Simulation summary

| Compound | Symmetry | Method | Bare plasma frequency ωpl [eV] | RMS Fermi velocity [×10⁵ m/s] | Bulk resistivity × electron mean free path [×10⁻¹⁶ Ω m²] | Minimum plasma energy ħω_p [eV] | Maximum plasma frequency [eV] | Resistivity–mean free path product along the best axis [×10⁻¹⁶ Ω m²] |
|---|---|---|---|---|---|---|---|---|
| Mg2IrB6 | Pbam | r²SCAN | 1.10 | 3.45 | 148 | 0.92 | 1.21 | 125 |